Relaxed structures from a DFT study of a Ga vacancy near the interface of Al2SiO5 on GaN(0001)

They can include metastable forms and reference structures, such as a clean host or a free molecule. Learned potentials proposed many of the starting structures, and made any amorphous part.

A periodic cell (Al60Ga149H8N150O152Si30, charge -3), relaxed in HSE06:
549
Lattice="11.037 11.47 0 -11.92 11.47 0 0.5053 -0.5656 23.5528" pbc="T T T"
N 7.236 8.605 0.041
N 3.146 12.388 0.046
N 0.465 1.667 0.071
N 2.68 3.97 0.067
N -3.411 5.552 0.088
N -1.199 7.841 0.07
N -4.253 8.608 0.071
N -10.491 10.14 0.062
N 1.004 10.125 0.055
N -2.097 10.865 0.09
N 9.377 10.866 0.095
N -8.337 12.407 0.051
N 0.031 13.125 0.076
N 2.254 15.432 0.108
N -3.846 17.009 0.064
N -1.645 19.313 0.085
Ga -3.463 12.192 0.509
Ga 8.014 12.183 0.514
Ga -6.541 12.99 0.527
Ga 4.945 12.956 0.496
Ga 1.428 5.303 0.633
Ga -1.604 6.007 0.624
Ga -4.789 6.825 0.641
Ga 3.664 7.529 0.613
Ga -5.639 9.844 0.585
Ga 5.854 9.811 0.582
Ga 2.832 10.533 0.631
Ga -8.671 10.577 0.62
Ga -4.357 15.211 0.56
Ga 7.13 15.202 0.562
Ga -7.409 16.003 0.645
Ga 4.066 15.984 0.594
Ga -2.074 17.47 0.649
Ga 3.182 19.01 0.56
Ga -0.787 3.005 0.667
Ga 0.605 8.311 0.674
Ga -2.539 9.074 0.735
Ga -11.821 11.388 0.736
Ga -0.323 11.364 0.732
Ga -9.672 13.693 0.717
Ga 1.806 13.653 0.708
Ga -1.234 14.464 0.667
Ga 0.972 16.766 0.654
Ga -5.242 18.277 0.715
Ga 0.13 19.803 0.681
Ga -3.008 20.54 0.76
N 3.443 7.72 2.445
N -3.884 3.741 2.527
N -5.635 9.867 2.546
N 5.85 9.89 2.535
N -3.442 12.148 2.489
N 8.025 12.165 2.493
N -6.501 12.874 2.49
N 4.959 12.925 2.481
N -4.308 15.197 2.518
N -7.452 15.776 2.486
N -5.017 18.329 2.55
N -0.799 2.981 2.608
N 1.412 5.291 2.579
N -1.666 6.034 2.582
N -4.761 6.804 2.596
N -7.865 7.563 2.552
N 0.509 8.331 2.6
N -8.726 10.621 2.575
N 2.755 10.661 2.575
N -11.828 11.384 2.65
N -0.343 11.372 2.647
N -9.659 13.645 2.632
N 1.85 13.676 2.63
N -1.222 14.439 2.608
N 4.073 15.969 2.563
N 1 16.765 2.599
N -2.054 17.489 2.592
N 0.119 19.806 2.609
N -2.55 9.098 2.65
N -2.953 20.601 2.663
Ga -2.571 2.467 3.181
Ga 2.794 4.024 3.184
Ga -0.325 4.772 3.217
Ga -3.434 5.522 3.19
Ga -6.537 6.289 3.181
Ga 1.921 7.06 3.22
Ga -1.216 7.815 3.238
Ga -4.329 8.589 3.213
Ga 7.14 8.553 3.209
Ga -7.405 9.348 3.187
Ga 4.077 9.293 3.168
Ga -10.482 10.122 3.245
Ga 1.02 10.092 3.228
Ga -2.124 10.893 3.228
Ga 9.35 10.902 3.237
Ga -5.201 11.65 3.177
Ga 6.268 11.644 3.173
Ga -8.27 12.422 3.191
Ga 3.205 12.402 3.203
Ga -3.017 13.941 3.178
Ga -6.106 14.735 3.157
Ga 5.393 14.695 3.169
Ga 2.313 15.47 3.204
Ga -0.769 16.23 3.226
Ga -3.909 17.014 3.183
Ga 1.435 18.536 3.244
Ga -1.668 19.279 3.234
Ga 0.526 1.702 3.261
Ga 0.09 13.161 3.257
N -2.557 2.465 5.142
N -6.533 6.29 5.143
N 4.071 9.361 5.146
N -5.195 11.643 5.144
N 6.278 11.656 5.141
N -2.991 13.928 5.14
N -6.076 14.687 5.131
N 5.393 14.702 5.132
N 0.534 1.694 5.211
N 2.736 3.983 5.159
N -0.338 4.76 5.169
N -3.434 5.523 5.152
N 1.857 7.063 5.181
N -1.221 7.828 5.19
N -4.326 8.59 5.169
N 7.165 8.606 5.174
N -7.408 9.351 5.154
N -10.491 10.123 5.196
N 0.989 10.119 5.188
N -2.113 10.887 5.179
N 9.367 10.898 5.188
N -8.287 12.4 5.162
N 3.192 12.41 5.168
N 0.1 13.162 5.206
N 2.306 15.461 5.166
N -0.765 16.223 5.176
N -3.856 16.985 5.156
N 1.429 18.533 5.192
N -1.649 19.298 5.19
N 4.948 6.291 5.342
Ga 4.522 4.544 5.722
Ga 6.676 6.789 5.721
Ga 0.093 -0.086 5.834
Ga 2.316 2.222 5.8
Ga -0.789 2.981 5.786
Ga -3.88 3.735 5.767
Ga 1.448 5.276 5.782
Ga -1.657 6.035 5.776
Ga -4.77 6.798 5.769
Ga 3.667 7.544 5.757
Ga -7.837 7.57 5.798
Ga 0.564 8.333 5.815
Ga -2.554 9.098 5.795
Ga 8.916 9.097 5.791
Ga -5.65 9.868 5.791
Ga 5.825 9.851 5.781
Ga -8.724 10.628 5.816
Ga 2.764 10.609 5.807
Ga -0.341 11.372 5.824
Ga -3.436 12.161 5.792
Ga 8.038 12.157 5.795
Ga -6.524 12.934 5.77
Ga 4.952 12.92 5.779
Ga 1.872 13.677 5.811
Ga -1.234 14.444 5.786
Ga -4.33 15.214 5.758
Ga 4.071 15.978 5.774
Ga 0.992 16.741 5.798
Ga -2.109 17.503 5.772
Ga 0.108 19.813 5.826
N -0.786 2.978 7.744
N -3.879 3.734 7.726
N 4.495 4.479 7.741
N 1.432 5.275 7.745
N -1.652 6.038 7.726
N -4.776 6.797 7.725
N 6.737 6.81 7.74
N -7.833 7.564 7.748
N -5.655 9.866 7.75
N -3.423 12.155 7.749
N -6.536 12.921 7.73
N 4.94 12.935 7.733
N -1.222 14.445 7.743
N -4.316 15.199 7.727
N 4.063 15.983 7.731
N 0.999 16.746 7.75
N -2.078 17.508 7.726
N 0.088 -0.095 7.805
N 2.3 2.198 7.784
N 3.621 7.589 7.759
N 0.558 8.361 7.781
N -2.554 9.095 7.755
N 8.937 9.102 7.757
N 5.825 9.874 7.751
N -8.732 10.615 7.789
N 2.744 10.624 7.787
N -0.355 11.375 7.798
N 8.053 12.161 7.751
N 1.863 13.678 7.787
N 0.128 19.83 7.786
Ga -0.321 4.762 8.347
Ga -3.427 5.534 8.304
Ga 4.945 6.282 8.305
Ga -5.205 11.666 8.341
Ga 6.272 11.661 8.341
Ga -6.103 14.718 8.35
Ga -0.768 16.23 8.349
Ga -3.869 17.008 8.295
Ga 0.525 1.699 8.386
Ga -2.543 2.474 8.37
Ga 2.757 4.004 8.377
Ga -6.535 6.282 8.397
Ga 1.892 7.062 8.377
Ga -1.205 7.826 8.355
Ga -4.326 8.581 8.358
Ga 7.155 8.578 8.354
Ga -7.412 9.331 8.422
Ga 4.066 9.326 8.419
Ga -2.13 10.869 8.419
Ga 9.347 10.869 8.421
Ga -8.279 12.397 8.4
Ga 3.198 12.391 8.403
Ga 0.081 13.166 8.387
Ga -2.988 13.947 8.366
Ga 5.381 14.717 8.359
Ga 2.312 15.475 8.388
Ga 1.446 18.531 8.385
Ga -1.649 19.295 8.355
Ga -10.49 10.14 8.467
Ga 0.992 10.135 8.459
N -3.407 5.548 10.234
N -3.84 17.011 10.233
N -2.53 2.494 10.336
N -0.315 4.755 10.306
N 4.937 6.257 10.326
N 1.887 7.053 10.321
N -1.174 7.814 10.299
N -4.338 8.568 10.301
N 7.144 8.576 10.308
N -5.209 11.694 10.271
N 6.269 11.702 10.27
N -2.968 13.959 10.335
N -6.1 14.729 10.31
N 5.373 14.738 10.31
N -0.749 16.223 10.307
N 1.454 18.526 10.322
N -1.611 19.283 10.3
N 0.502 1.693 10.36
N 2.732 4.002 10.36
N -6.54 6.259 10.361
N -7.411 9.299 10.38
N 4.071 9.304 10.384
N -2.17 10.858 10.405
N 9.307 10.864 10.408
N -8.281 12.386 10.38
N 3.196 12.388 10.381
N 0.063 13.162 10.359
N 2.3 15.475 10.361
N -10.503 10.172 10.491
N 0.977 10.171 10.487
Ga -3.88 3.794 10.846
Ga -1.647 6.04 10.841
Ga -4.322 15.264 10.842
Ga -2.091 17.509 10.838
Ga 2.287 2.207 10.878
Ga 1.432 5.301 10.946
Ga -4.76 6.778 10.883
Ga 6.71 6.772 10.853
Ga 0.584 8.322 10.936
Ga -5.636 9.885 10.891
Ga 5.843 9.885 10.894
Ga -6.516 12.941 10.93
Ga 4.96 12.938 10.932
Ga 1.846 13.674 10.88
Ga 0.99 16.771 10.948
Ga 0.137 19.794 10.939
Ga -0.777 3.008 10.969
Ga 4.498 4.512 11.008
Ga -2.569 9.018 10.994
Ga 8.908 9.019 10.996
Ga -0.434 11.406 11.039
Ga 11.04 11.411 11.042
Ga -3.481 12.187 10.954
Ga 7.995 12.189 10.957
Ga -1.22 14.476 10.967
Ga 4.057 15.977 11.035
Ga -7.842 7.524 11.104
Ga 3.644 7.512 11.081
Ga -8.665 10.597 11.105
Ga 2.816 10.59 11.105
H -2.465 8.652 12.481
H -2.875 20.14 12.485
O -5.482 10.324 12.61
O 5.995 10.365 12.607
O 2.23 2.092 12.744
O -3.911 3.838 12.697
O -1.686 5.676 12.691
O -4.63 6.414 12.673
O 1.789 13.57 12.746
O -4.343 15.302 12.696
O -2.122 17.147 12.69
O -5.068 17.884 12.654
O 0.956 8.187 12.753
O -3.581 12.559 12.828
O 7.897 12.573 12.831
O -6.465 13.29 12.796
O 5.006 13.301 12.795
O 0.516 19.652 12.756
O -0.402 0.388 12.902
O -0.374 3.165 12.883
O 4.157 4.162 12.902
O 1.18 5.46 12.854
O 3.56 7.078 12.871
O -8.19 10.457 12.879
O 3.286 10.464 12.883
O -0.84 11.854 12.899
O -0.815 14.632 12.881
O 3.714 15.64 12.911
O 0.744 16.928 12.853
O 3.117 18.553 12.885
Al -4.812 13.741 13.407
Al 6.66 13.745 13.41
Al 0.614 1.783 13.508
Al -0.339 4.84 13.478
Al -3.283 5.435 13.493
Al 0.171 13.252 13.51
Al -0.78 16.308 13.474
Al -3.726 16.908 13.482
Al -8.055 13.721 13.591
Al 3.418 13.718 13.6
Al 2.153 6.66 13.773
Al 1.703 18.134 13.778
Al -2.421 11.667 13.881
Al 9.054 11.679 13.886
O -3.338 10.101 13.996
O 8.137 10.113 13.992
Si -5.023 10.077 14.092
Si 6.452 10.09 14.086
Si 0.553 8.819 14.182
Si 0.109 20.292 14.182
Al -5.114 7.045 14.276
Al 6.359 7.049 14.25
Si 4.275 4.772 14.427
O -10.142 10.202 14.444
O 1.333 10.203 14.447
Si -8.611 10.809 14.374
Si 2.864 10.808 14.378
Si 3.832 16.244 14.438
O -0.982 8.888 14.469
O -1.425 20.364 14.471
O -3.343 7.044 14.609
O -5.52 8.648 14.629
O 5.954 8.654 14.601
O -8.465 12.377 14.641
O 3.005 12.377 14.647
O -3.789 18.521 14.595
O 5.556 5.613 14.814
Al -2.641 8.644 14.838
Al 8.831 8.65 14.827
O 5.114 17.079 14.831
O -2.725 4.494 14.871
O -3.166 15.972 14.867
O 2.953 5.517 15.088
O 1.157 7.538 15.073
O -4.801 13.871 15.08
O 6.644 13.89 15.08
O -7.825 14.731 15.123
O 3.642 14.734 15.129
O 2.51 16.994 15.093
O 0.708 19.009 15.075
O 0.78 1.707 15.181
O -5.439 11.18 15.159
O 6.037 11.186 15.165
O 0.338 13.18 15.184
O -0.286 5.257 15.255
O -0.719 16.718 15.251
O -2.201 12.225 15.463
O 9.259 12.248 15.467
O -7.923 10.29 15.831
O 3.554 10.291 15.834
Si -1.711 4.763 16.02
Si -2.148 16.232 16.011
Al 0.113 6.755 16.436
O -2.857 9.265 16.399
O 8.616 9.267 16.39
Al -0.341 18.228 16.435
Al 1.075 0.831 16.573
Al -6.298 11.099 16.649
Al 0.63 12.284 16.565
Si -5.244 13.903 16.575
Si 6.218 13.911 16.579
Al 5.176 11.11 16.652
Al -8.282 13.872 16.729
Al 3.172 13.883 16.741
O -1.367 3.367 16.821
O -6.61 12.985 16.821
O 4.85 12.996 16.831
O -1.807 14.835 16.813
O 1.774 3.517 16.939
O -10.694 10.586 16.878
O 0.786 10.574 16.88
O 1.345 14.981 16.935
O -2.204 17.586 16.942
Al 2.791 5.048 16.964
O -1.776 6.109 16.956
Al -2.431 12.833 17.012
Al 9.039 12.846 17.023
Al 2.346 16.524 16.959
O -5.327 15.351 17.218
O 6.147 15.358 17.229
O -9.219 12.456 17.294
O 2.249 12.452 17.3
O 1.473 6.185 17.422
O -0.309 8.157 17.388
Al -8.812 10.644 17.383
Al 2.665 10.636 17.387
O 1.03 17.658 17.413
O -0.745 19.633 17.392
O -4.147 13.069 17.522
O 7.311 13.07 17.52
Al 0.237 3.243 17.669
O 4.004 3.87 17.741
O 3.889 6.582 17.69
O -4.76 6.759 17.748
O 6.727 6.768 17.723
Al -0.201 14.705 17.652
O 3.559 15.36 17.75
O 3.453 18.08 17.688
Si -3.327 9.704 17.822
Si 8.156 9.708 17.817
O -4.936 10.139 17.763
O 6.546 10.145 17.768
O -0.161 1.393 17.867
O -0.606 12.856 17.859
Si 0.407 9.419 17.973
Si -0.037 20.903 17.972
Al -3.038 6.718 18.24
O 2.036 9.046 18.193
O -9.444 9.058 18.191
O -7.258 10.803 18.203
O 4.22 10.805 18.205
O -2.547 11.191 18.233
O 8.935 11.196 18.223
Al -3.479 18.194 18.226
Si -6.155 6.896 18.525
Si 5.333 6.871 18.51
Al 2.428 7.312 18.476
Al 1.979 18.796 18.454
Al -6.364 15.531 18.603
Al 5.109 15.555 18.607
O -3.022 8.438 18.79
O 8.469 8.441 18.781
O -0.164 4.098 19.114
O -0.594 15.57 19.095
O -6.501 8.31 19.245
O 4.967 8.291 19.208
Al 5.442 10.03 19.204
Al -6.03 10.064 19.222
O -0.227 10.204 19.195
O -0.67 21.682 19.197
O -2.638 5.292 19.272
Al -1.163 11.628 19.252
Al 10.308 11.635 19.254
O -3.06 16.768 19.252
O -2.301 2.528 19.368
Al -4.371 13.195 19.4
Al 7.104 13.211 19.399
O -2.736 14.003 19.4
O 5.388 5.568 19.528
Si -1.703 4.062 19.64
O -5.722 14.262 19.627
O 5.752 14.292 19.644
Si -2.131 15.539 19.629
O 4.92 17.06 19.555
O -4.844 11.544 19.977
O 6.672 11.57 19.996
O 2.045 6.954 20.075
O 1.628 18.419 20.05
O -0.796 0.901 20.907
O -1.223 12.374 20.899
O 5.364 10 21.048
O -6.146 10.018 21.084
O 1.415 2.571 21.308
O -1.347 3.766 21.261
O 2.31 4.734 21.298
O -2.115 7.346 21.316
O 6.365 7.494 21.325
O -3.465 9.849 21.346
O 8.045 9.831 21.331
O -10.192 11.092 21.317
O 1.292 11.076 21.319
O -4.227 13.454 21.318
O 7.249 13.51 21.329
O 0.986 14.03 21.334
O -1.756 15.263 21.254
O 1.881 16.193 21.335
O -2.519 18.765 21.303
O 0.169 5.984 21.433
O -5.153 7.507 21.372
O -8.567 9.04 21.381
O 2.934 9.037 21.365
O -7.311 14.106 21.396
O 4.171 14.104 21.422
Al -5.839 5.888 21.536
Si 2.468 6.355 21.508
O 4.081 6.68 21.463
O 0.239 8.626 21.467
Si -4.743 10.799 21.493
Si 6.763 10.776 21.477
Si -5.676 14.408 21.534
Si 5.802 14.423 21.525
O -5.208 15.944 21.466
O 6.23 15.971 21.506
O -0.125 17.504 21.503
Si 1.944 17.826 21.514
O 3.585 18.159 21.521
O -0.21 20.112 21.474
Al -2.03 2.127 21.579
Al 0.458 4.238 21.602
Al 5.694 5.874 21.569
Al -6.892 8.446 21.581
Al 4.617 8.435 21.58
Al -2.467 13.61 21.559
Al 0.03 15.698 21.631
Al -3.575 8.145 21.735
Al 7.935 8.119 21.727
Al 0.835 0.999 21.776
Al 3.05 3.219 21.797
Si -9.97 9.593 21.847
Si 1.525 9.569 21.839
Al 0.399 12.45 21.777
Al 2.611 14.677 21.82
Si -0.624 7.303 21.866
Si -1.047 18.783 21.891
H -2.946 5 22.622
H -1.582 10.218 22.627
H 9.882 10.216 22.632
H 3.592 11.813 22.581
H -7.88 11.85 22.586
H -3.386 16.463 22.601
N 6.743 11.134 23.237
N 2.308 6.519 23.33
N -4.751 11.129 23.26
N -2.445 13.394 23.438
N -5.597 14.159 23.39
N 5.875 14.163 23.419
N 1.865 17.995 23.393
N -2.014 1.928 23.457
N 0.203 4.17 23.527
N 5.479 5.717 23.513
N -6.862 8.747 23.524
N 4.647 8.748 23.485
N -0.232 15.636 23.54
N -6.016 5.722 23.55
